* orthorhombic HfTiSi2 (#31): MS2 DOS near EF (about ±0.4 eV) 0.316 states/eV per atom